Q: What does r²SCAN+SOC give for Ta substituting for Zr in tetragonal Zr$_{4}$PtGa in I422, No. 97 (1 out of 16)?
A: The density of states within about 0.4 eV of the Fermi energy is 0.972 states/eV per atom.

Q: What does DFT-PBEsol give for Ga substituting for Hg (site 1 of 4) in Cd3Hg4Te7 in Cm (1 in 8)?
A: The calculated energy gap between occupied and unoccupied states is 0.000 eV.

Q: What does optB88-vdW give for Au substituting for Fe in FeSi in Pm-3m (1 in 16)?
A: The density of states within about 0.4 eV of the Fermi energy is 0.664 states/eV per atom, the spin polarization near E$_{F}$ is 24.26 %, the total magnetic moment per cell is 2.866 Bohr magnetons and the largest single-site spin moment (m$_{max}$) is 0.354 Bohr magnetons.

Q: What does r²SCAN+D3(BJ) give for a neutral Mg-site vacancy in orthorhombic MgSn$_{2}$O$_{3}$ in Pmmn, No. 59 (supercell size: 24 atoms)?
A: The average outward movement of the atoms coordinating the defect site is 0.269 Å and the maximum host-atom displacement is 1.171 Å.

Task: estimate the TASK result for a neutral F interstitial in CuInAl4O8 in F-43m (28-atom cell).
Answer: total magnetic moment per cell 1 Bohr magnetons and largest single-site spin moment (m$_{max}$) 0.538 Bohr magnetons

Q: What does DFT (r2SCAN) give for the (10-10) surface of PtB in P-3m1 (15.9 Å film)?
A: The mean NN distance is 2.045 Å, the extent of the slab's atomic coordinates along the surface normal is 13.97 Å and the minimum nearest-neighbour distance is 1.892 Å.

Q: What does DFT (r2SCAN) give for the (001) surface of CoTi2S4 in C2/m (5.1 Å film)?
A: The work function is 5.13 eV.

Q: What does HISS give for a film with its surfaces parallel to the (001) planes of Pb$_{2}$RuBiO$_{6}$ (≈8-Å-thick layer with the outermost Pb substituted by Ba, indices in the ordered crystal's lattice basis)?
A: The E$_{vac}$ − E$_{CBM}$ is 1.39 eV.

Task: estimate the PBEsol+DMFT result for triclinic Ni$_{3}$AuSn$_{2}$Sb in P1, No. 1.
Answer: largest lasting magnetic moment of any d shell in the paramagnetic regime 0.058 Bohr magnetons, largest instantaneous d-shell moment m$_{inst}$ 0.967 Bohr magnetons and quasiparticle mass renormalisation 1.215

Task: estimate the DFT (r2SCAN) result for Ir4Rh2Co2Al7Ga in R-3m (far pair).
Answer: closest separation of the Ga atom pair 5.095 Å

Task: estimate the EAM (force field) result for orthorhombic Pt$_{5}$NiCu$_{6}$ in Immm, No. 71.
Answer: lowest zone-center optical phonon frequency (negative if imaginary) 67.78 cm⁻¹

Task: estimate the DFT-PBEsol result for Al substituting for Co (next to 4 Co and 8 Ir) in orthorhombic Ir$_{5}$Co$_{3}$ in Cmmm, No. 65 (1 out of 12).
Answer: ΔE$_{sub}$ -1.54 eV

Q: What does hybrid DFT (HSE06) give for As substituting for Sn (next to 1 Ge, 1 Si and 2 Sn) in triclinic SnGe$_{2}$Si$_{4}$ in P1, No. 1 (1 out of 4)?
A: The ΔE$_{sub}$ is -0.05 eV.

Task: estimate the WC result for theta-Al$_{2}$Cu.
Answer: calculated band gap 0.00 eV
As measured, it has a band gap of 0 eV (Al2Cu type, a metal, no gap).

Task: estimate the DFT (LDA) result for a neutral Mg interstitial in Mg2Cd3HgTe6 in P-4m2 (24-atom cell, from the pure elements) (remark: doubtful: it includes the strain energy of another functional's geometry).
Answer: defect formation energy -0.59 eV

Q: What does hybrid DFT (HSE06) give for the (101) tetragonal Sr$_{2}$BiF$_{2}$ surface in I4/mmm, No. 139 (15.5 Å thick film)?
A: The density of states within about 0.2 eV of the Fermi energy is 0.078 states/eV per atom.

Task: estimate the DFT-PBEsol result for Se substituting for Cl in orthorhombic Ag$_{2}$ClF$_{2}$ in Fddd, No. 70 (1 out of 6).
Answer: ΔE$_{sub}$ 0.88 eV

Task: estimate the DFT (r2SCAN) result for a film with its surfaces parallel to the (100) planes of BaMnFeP$_{2}$ (film thickness ~8 Å) (remark: doubtful).
Answer: magnetic moment per atom 0.63 μB per atom

Task: estimate the r²SCAN+SOC result for Sc substituting for Zr in tetragonal Zr$_{2}$Ir$_{6}$B in P4/mmm, No. 123 (1 out of 8).
Answer: density of states within about 0.4 eV of the Fermi energy 0.376 states/eV per atom

Task: estimate the PBE0 result for a neutral Sb-site vacancy (site 3 of 5) in trigonal BiSb$_{5}$Te$_{9}$ in P3m1, No. 156 (supercell size: 45 atoms).
Answer: calculated widest band gap in the vicinity of the Fermi level 0.312 eV, calculated energy gap between occupied and unoccupied states 0.000 eV and largest single-site spin moment (m$_{max}$) 0.126 Bohr magnetons

Task: estimate the hybrid DFT (HSE06) result for Te substituting for Sb in orthorhombic Cs$_{2}$AuSb in Cmcm, No. 63 (1 out of 8) (remark: doubtful: it includes the strain energy of another functional's geometry).
Answer: ΔE$_{sub}$ 0.14 eV

Q: What does revTPSS give for the (11$\bar{2}$0) trigonal Rb$_{2}$LiIrH$_{6}$ surface in P$\bar{3}$m1, No. 164 (11.8 Å thick film)?
A: The ionization energy is 3.97 eV.

Q: What does DFT (r2SCAN) give for Se substituting for Sb in hexagonal Sr$_{3}$BSbO$_{3}$ in P6$_{3}$/mmc, No. 194 (1 out of 6)?
A: The ΔE$_{sub}$ is 0.05 eV.

Task: estimate the DFT (r2SCAN) result for Ti substituting for Zr in ZrNbV4 in F-43m (1 in 4).
Answer: ΔE$_{sub}$ -0.10 eV

Task: estimate the PET-MAD-S 1.6 (machine-learned potential) result for the (11$\bar{2}$0) rhombohedral ordered Ba$_{0.5}$Sr$_{0.5}$Te surface in R3m, No. 160 (7.0 Å thick film).
Answer: surface energy γ 0.58 J/m2

Task: estimate the DFT-PBEsol result for Ta substituting for Nb (site 2 of 2) in monoclinic Ca$_{2}$Nb$_{3}$O$_{8}$ in C2/m, No. 12 (1 out of 6).
Answer: ΔE$_{sub}$ -0.29 eV

Task: estimate the DFT-PBEsol result for a neutral Rh-site vacancy (site 1 of 5) in tetragonal VFeRh$_{14}$ in P4/mmm, No. 123 (supercell size: 32 atoms).
Answer: density of states within about 0.4 eV of the Fermi energy 1.222 states/eV per atom, spin polarization near E$_{F}$ 5.97 %, total magnetic moment per cell 6.48 Bohr magnetons and largest single-site spin moment (m$_{max}$) 2.874 Bohr magnetons

Task: estimate the DFT (LDA) result for Cd4FeOSe4 in I-4.
Answer: density of states within about 0.2 eV of the Fermi energy 0.477 states/eV per atom, spin polarization near E$_{F}$ -97.31 % and largest single-site spin moment (m$_{max}$) 3.476 Bohr magnetons

Q: What does DFT (r2SCAN) give for trigonal BaZrPd$_{2}$Sb$_{2}$ in P$\bar{3}$m1, No. 164?
A: The volume per atom is 24.9 A^3/atom.

Q: What does PET-OMAD-S (machine-learned potential) give for triclinic Ag$_{13}$In$_{2}$ in P$\bar{1}$, No. 2?
A: The E$_{f}$ is -0.02 eV/atom.

Task: estimate the DFT-PBEsol result for a neutral Pt interstitial in Ca2Pt3PdSi4 in C222 (30-atom cell, from the pure elements) (remark: doubtful).
Answer: defect formation energy 1.15 eV

Task: estimate the r²SCAN+D3(BJ) result for a nanosheet of monoclinic In$_{8}$TeS$_{2}$Se$_{5}$ in Pm, No. 6 (2L) (remark: doubtful).
Answer: E$_{vac}$ − E$_{CBM}$ 4.27 eV